Calculated properties

Within r²SCAN+rVV10, a surface Cu atom (bonded to O; 1.2 Å below the adsorbate-free surface's top heavy atom) beside reacted AlMe2(OiPr) (split into C4H10AlO (on Cu and O) and CH3 (on O)) on clean Cu₂O(111) slab (0.81 nm⁻² coverage) (remark: another termination may be more stable; the surface is metastable, as it has a lower form; includes a rearrangement of the slab; other products may be lower) is found to have a bond length Cu-O of 1.98 Å.
Within HSE06 ΔSCF on r²SCAN+rVV10 geometries, a surface In atom (bonded to 3 P, and to O of the adsorbate; 0.5 Å below the adsorbate-free surface's top heavy atom; one of 2 alike) beside intact adsorbed MoO2Cl2 on clean InP(110) slab (0.68 nm⁻² coverage) (remark: its lab check passed, but had no case like this) is found to have a core-level In 3d5/2 binding-energy shift (relative to the substrate's own line) of 0.07 eV.
The recoil ejection of F from the surface of Si(111), with one Cl on each top Si atom, then modified (Cl replaced by F: 7.8 per nm²) (kick along the outward normal to the F atom, which has 1 F-Si bond to the surface and is outermost, 1.15 nm² cell at 0 K) was studied in r2SCAN (remark: Bader's method divides the host's own bonds unreliably), where its mean Bader charge of the Si bonded to it (before the kick) equals 0.78 e.
the gas-phase oxidative addition Rh(EtCp) + Cl2 → Rh(EtCp)Cl2 was studied in ωB97X-D3(BJ), where its Cl-Cl distance (broken bond, in the product) equals 3.27 Å, its Cl-Cl Mayer bond order (broken bond, in the product) equals 0.02, its Rh-Cl distance (shorter new bond in the product) equals 2.26 Å, its Rh-Cl Mayer bond order (shorter new bond in the product) equals 0.88, its Rh-Cl distance (longer new bond in the product) equals 2.27 Å and its Rh-Cl Mayer bond order (longer new bond in the product) equals 0.86.
Within ωB97M-V/SMD//B3LYP-D4, OH⁻-induced Ge–Ge cleavage of GeH₂(GeH₃)-GeH₃ in water (cluster model for Ge) (4 additional explicit water molecules, 1 M etchant, direct pathway without adduct formation) (remark: this method missed its lab check) is found to have an electronic energy of the reactant complex relative to the separated reactants of -26.8 kJ/mol, an electronic energy of the first transition state relative to the separated reactants (Ge-O forms and Ge-Ge breaks) of 45.9 kJ/mol, an electronic energy of the intermediate relative to the separated reactants (with the bond broken and a new group on the center) of 22.7 kJ/mol, an electronic energy of the second transition state relative to the separated reactants (H transfer) of 67.7 kJ/mol and an electronic energy of the product complex relative to the separated reactants of -10.1 kJ/mol.
Within r2SCAN, an O atom (bonded to 1 In and 2 Ga; 3.12 Å from the defect) at an O vacancy with one H 2.4 Å away (charge -1; as H on metal; the missing O was bonded to 1 In and 2 Ga; the metals nearest to the vacant site are Ga at 1.3 Å, In at 1.9 Å, Ga at 2.2 Å, Ga at 3.6 Å and In at 3.6 Å) in amorphous ternary oxide containing indium and gallium in a mole ratio of 1 to 1 (remark: such values missed their lab check; a learned potential made the glass; metals trap two of the electrons, and in HSE06 such forms are almost never as stable as charge +1) is found to have a quadrupole coupling C_Q of ¹⁷O of 5.30 MHz and a field-gradient asymmetry η of 0.45.
Within PBEsol, Ta segregated at the Σ7 (321)[1̄11] symmetric tilt grain boundary in fcc Cu (solute concentration at the boundary of 1 atom/0.96 nm²) (remark: only its sign in r2SCAN was checked against measurements) is found to have a Rice-Wang change in the work of separation per solute atom (negative if embrittling) (solute at its most stable site on either fracture surface) of 0.32 eV.
A pair made of aluminum-site calcium and aluminum-site hafnium (CaAl–HfAl) in wurtzite AlN [P6₃mc] (lowest formation energy configuration for each q) was studied in HSE06 (remark: not checked against measurements), where its transition level above the valence band top at a hydrostatic volume change of -1.5% (0/-1) equals 5.364 eV, its transition level above the valence band top at a hydrostatic volume change of +1.5% (0/-1) equals 5.285 eV, its transition level above the valence band top at -2% biaxial strain in the (001) plane (0/-1) equals 5.550 eV, its transition level above the valence band top at +2% biaxial strain in the (001) plane (0/-1) equals 5.079 eV, its transition level above the valence band top at -1% strain under uniaxial stress along [100] in the most favourable orientation (0/-1) equals 5.363 eV and its transition level above the valence band top at +1% strain under uniaxial stress along [100] in the most favourable orientation (0/-1) equals 5.276 eV.
An O atom (bonded to 1 H at 0.97 Å, 1 Ga at 1.81 Å and 1 Zn at 2.05 Å; bonded to the added H; 5.9 Å into the amorphous InGaZnO4 from the interface) at an O vacancy with added 2 H (charge +4; 5.5 Å into the amorphous InGaZnO4 from the interface) in a stack of a-HfO₂/a-InGaZnO₄ stack was studied in HSE06 ΔSCF (remark: atoms' shifts narrowly missed their lab check; one small model of the interface; includes a wider rearrangement of the stack; atoms move off their sites; the passivant doesn't stay bonded at the defect), where its core-level O 1s binding-energy shift (relative to the mean line inside the amorphous InGaZnO4 without the defect) equals 1.96 eV.
Within transition-state theory with Eckart tunneling on ωB97M-V//ωB97X-D3(BJ), the gas-phase protolysis Cu(dmap)2 + (CH3)2NNH2 → Cu(CH3N(CH3)NH)(dmap) + Hdmap (Hdmap: 1-dimethylamino-2-propanol, dmap: 1-dimethylamino-2-propoxide) (remark: this method missed its lab check on rates) is found to have a log10 of the reaction probability per collision (100 °C, high-pressure limit) of -10.5, a log10 of the reaction probability per collision (200 °C, high-pressure limit) of -9.2, a log10 of the reaction probability per collision (300 °C, high-pressure limit) of -8.8 and a log10 of the reaction probability per collision (400 °C, high-pressure limit) of -8.5.
Within optB88-vdW//rev-vdW-DF2, the overall reaction 5 TiI₄(g) + 30 SiH₂Cl₂(g) → Ti₅Si₃(s) + 20 SiCl₃I(g) + 16 H₂(g) + 7 SiH₄(g) (remark: this method missed its lab check, putting depositions too far uphill) is found to have an electronic reaction energy of 4.95 eV, a reaction free energy with each gas at 1 bar (200 °C) of 2.17 eV, a reaction free energy with each gas at 1 bar (300 °C) of 1.74 eV and a reaction free energy with each gas at 1 bar (400 °C) of 1.30 eV.
An O atom (bonded to 2 Ga and 1 Zn; 3.78 Å from the defect) at an O vacancy holding two H (charge +2; as one H on metal and a hydroxyl; the missing O was bonded to 1 In, 1 Ga and 1 Zn; nearest metals Ga at 2.0 Å, In at 2.2 Å, Zn at 2.2 Å, Ga at 3.2 Å and Ga at 3.8 Å) in amorphous In-Ga-Zn oxide (In:Ga:Zn = 1:4:1) was studied in r2SCAN (remark: such values missed their lab check; a learned potential made the glass; the sign means little, as η is near 1), where its quadrupole coupling C_Q of ¹⁷O equals 5.43 MHz and its field-gradient asymmetry η equals 0.93.
Within r²SCAN with semicore states, an O atom (bonded to 2 In and 2 Zn at 1.91 to 2.28 Å) in amorphous ternary oxide containing indium and zinc in a mole ratio of 1 to 5 (defect-free, melt-quenched sample 5) (remark: such values missed their lab check; a learned potential made the glass) is found to have a quadrupole coupling C_Q of ¹⁷O of -1.61 MHz.
the gas-phase reaction SrCp2 + NH3 → SrCp(NH2) + CpH was studied in transition-state theory on r²SCAN-D4//ωB97M-V (remark: not checked against measurements; the saddle lies below the separated products; the barrier from the reactants' complex may be much higher), where its log10 of the rate per molecule in s⁻¹ under 100 Pa of the co-reactant (200 °C) equals -7.8, its log10 of the rate per molecule in s⁻¹ under 100 Pa of the co-reactant (300 °C) equals -4.9 and its log10 of the rate per molecule in s⁻¹ under 100 Pa of the co-reactant (400 °C) equals -2.8.
A Cl atom (bonded to Si, and to Rh of the surface; one of 3 alike) of intact adsorbed SiHCl3 on bare Rh(111) (coverage 1.01 per nm²) was studied in PBEsol ΔSCF on r²SCAN+rVV10 geometries (remark: its lab check passed, but had no case like this; at best metastable, as a reacted form is lower), where its core-level Cl 2p3/2 binding energy (from the Fermi level, calibrated to one measured line) equals 200.27 eV.
Within B3LYP-D4/C-PCM with no outer waters, [Rh(C₂H₄NO₂)(H₂O)₄]2+ in water (octahedral, singlet, ligand bound by 1 amine N and 1 carboxyl O; ligand, in any protonation state: glycinate) is found to have a bond length from Rh to the ligand's carboxyl O of 1.985 Å, a bond length from Rh to the ligand's amine N of 2.021 Å, a shortest bond length from Rh to water of 2.049 Å and a longest bond length from Rh to water of 2.104 Å.
The etch step CH3F(g) → CH3 (on 2 Ni) + F (on 1 Si) (CH3F breaking its C-F bond) on bare NiSi(010) surface, indexed in Pnma with b as the shortest axis (surface unit cell of 1.13 nm²) was studied in RPBE//r²SCAN+rVV10 (remark: not checked against measurements; the surface is metastable, as it has a lower form), where its energy of the same dissociation (from the separated reactants to its lowest product found, which may be bonded otherwise than in the equation) equals -2.63 eV.
Within HSE06, Mn on Ga's site next to Sn on Ga's site in wurtzite GaN [P63mc] (charge 0, spin 5/2, about C1 symmetry, nucleus: Ga with 4 N at 1.90 to 1.98 Å, 3.23 Å from the atom with the most spin, the lower in isotropic coupling's size of 2 such) (remark: the isotropic part lacks core polarization) is found to have a principal ⁶⁹Ga hyperfine value (smallest in size) of 7.87 MHz, a principal ⁶⁹Ga hyperfine value (middle in size) of 8.55 MHz and a principal ⁶⁹Ga hyperfine value (largest in size) of 10.2 MHz.
Within ωB97M-V/SMD//B3LYP-D4 with 12 explicit outer waters and a learned potential's vibrations, the aqueous conversion of [Hf(C2H4NO2)(OH)(H2O)4]²⁺ (pentagonal bipyramidal, singlet, ligand bound by 1 O on N and 1 carbonyl O, protonated at amide N) to [Hf(C2H4NO2)(OH)(H2O)5]²⁺ (dodecahedral, singlet, ligand bound by 1 O on N and 1 carbonyl O, protonated at amide N) (balanced by liquid water; ligand, in any protonation state: acetohydroxamate) (remark: not checked against measurements; unsure by about 10 kJ/mol) is found to have a standard Gibbs energy change at 25 °C of 8.0 kJ/mol.
Ti on Zr's site in ZrC [Fm-3m] (rich limits set by the pure elements or spontaneous vacancies, ignoring other compounds) was studied in optB86b-vdW on r²SCAN geometries (remark: not checked against measurements), where its solution energy (Zr-rich, Ti from bulk Ti) equals -0.20 eV and its solution energy (C-rich, Ti from bulk Ti) equals -1.39 eV.
Within CCSD(T)//ωB97X-D3(BJ), gas-phase ligand exchange between SiH(CH₃)₂(N(CH₃)₂) and AlH₃ to give SiH₂(CH₃)(N(CH₃)₂) and AlH₂(CH₃) (remark: not checked against measurements) is found to have a reaction enthalpy at 298 K of 3.3 kJ/mol.
germanium-doped BAs (F-43m) with a dopant concentration of 5.7×10²⁰ atoms/cm³ (1.56% of the boron replaced) (neutral dopants in a periodic supercell, undoped r2SCAN lattice parameters, without SOC) was studied in HSE06 on r²SCAN geometries (remark: this method missed its lab check), where its calculated change in the band gap on doping (between the host-like band edges) equals -0.063 eV.
Within RPBE//r²SCAN+rVV10, the etch step (*Ge)2(*GeH)GeH + N2O(g) → (*Ge)2GeH-O-*GeH + N2(g) (N2O inserting O into the Ge-Ge dimer bond) on dimerized Ge(100)-(2×1) with one terminal Ge-H bond per dimer atom (1.28 nm² supercell) (remark: not checked against measurements) is found to have an adsorption energy before reaction (negative if bound) of 0.08 eV, a reaction energy (from the separated reactants to the separated products) of -2.45 eV, a reaction energy (from the separated reactants to the adsorbed products, before desorption) of -2.39 eV and a desorption energy of the gaseous product of -0.06 eV.
Si on Sb's site next to Te on Sb's site in zinc-blende GaSb [F-43m] (charge 0, Cs symmetry, local vibrational mode: the highest of 3) was studied in PBEsol at r²SCAN's lattice, where its harmonic wavenumber (64-site cell, one k-point) equals 351 cm-1.
Within r2SCAN, an O atom (bonded to 1 In and 2 Ga; 3.09 Å from the defect) at an O vacancy (charge +2; the missing O was bonded to 1 In and 2 Ga; nearest metals Ga at 1.7 Å, Ga at 2.3 Å, In at 2.5 Å, Ga at 3.0 Å and Ga at 3.2 Å) in amorphous ternary oxide containing indium and gallium in a mole ratio of 1 to 5 (remark: not checked against measurements; a learned potential made the glass; without the cell's charged background, about 0.2 eV higher per unit of positive charge; with the core hole its sign may differ) is found to have an initial-state O 1s binding-energy shift (relative to its element's mean in the defect-free film) of 0.18 eV and an initial-state O 1s binding-energy shift (relative to the same atom without the defect) of 0.10 eV.
F at a subsurface interstitial site of Sc-terminated ScSi(010) (axis convention c < a < b, Γ_F = 1.7 nm⁻², preferred site 0–2.15 Å deep) was studied in r²SCAN+rVV10 on rescaled rev-vdW-DF2 geometries (remark: the same calculation in rev-vdW-DF2 missed its lab check on pure metals; run without spin, though it may be magnetic; metastable, as a structure with a displaced host atom lies lower), where its absorption energy (F taken from gaseous HF minus ½ H2, negative if exothermic) equals 1.04 eV and its energy relative to F on the surface equals 3.49 eV.
Within r2SCAN, Ge diffusion along the (112̄2)[11̄00] symmetric tilt grain boundary in hcp Ru (remark: this method missed its lab check) is found to have a segregation energy from its most stable site in bulk Ru (negative if bound) of -0.36 eV.
Within PBE0-D3(BJ)//ωB97X-D3(BJ), the reactant complex of the gas-phase abstraction Al(CH3CH(CH3)O)(CH3)2 + H → Al(CH3C(CH3)O)(CH3)2 + H2 (doublet) (remark: not checked against measurements) is found to have an enthalpy at 298 K relative to the separated reactants of -31.8 kJ/mol.
Within r²SCAN+rVV10, the etch step (*O)SiF3 + HF(g) + H2O(g) → *OH + H2O(g) + SiF4(g) (HF breaking the last Si-O back bond, with H2O as the proton's relay; once the site has reacted with 2 HF) on α-cristobalite SiO₂(101) surface with 4.9 NH₂ groups per nm² (1.63 nm² supercell) (remark: not checked against measurements; the surface is metastable, as it has a lower form) is found to have a reaction energy (from the separated reactants to the separated products) of 0.11 eV, a reaction energy (from the separated reactants to the separated products, at the best site found) of -0.06 eV and a reaction energy (from the separated reactants to the adsorbed products, before desorption) of -0.91 eV.
the gas-phase abstraction Nb(CH3)3Cl2 + NH2 → Nb(CH2)(CH3)2Cl2 + NH3 was studied in ωB97M-V//ωB97X-D3(BJ), where its Eckart tunneling factor at the highest transition state (100 °C) equals 7.7, its Eckart tunneling factor at the highest transition state (200 °C) equals 3.5, its Eckart tunneling factor at the highest transition state (300 °C) equals 2.4 and its Eckart tunneling factor at the highest transition state (400 °C) equals 1.9.
Within r2SCAN, FeAl [Pm-3m] (in shear on (110) along [001], other stresses relaxed) (remark: a lower, probably false magnetic state was set aside; run without spin, though a magnetic state lies lower at the highest stress) is found to have a stiffness of the softest long-wavelength acoustic wave (at 14% shear strain) of 54.9 GPa.
Within r²SCAN+rVV10//rev-vdW-DF2, the reaction SiHCl3* → SiCl3* + H* on Si-terminated PtSi(011) (axes b < a < c) precovered with 3.8 CH2CHCH2 per nm² (1.58 nm² cell) (remark: the same calculation in rev-vdW-DF2 missed its lab check on clean surfaces' barriers; the barrier may be too high, as the path starts above the reactants' lowest state; it binds differently on the clean surface) is found to have an energy of the transition state less that on the clean surface, both relative to the gas of 0.75 eV.